{"formula": "MoRu6Co3 intermetallic", "sg": "P3m1", "case": "+1% equibiaxial strain in (10-10)", "xc": "r²SCAN", "volume [A^3/atom]": 13.2}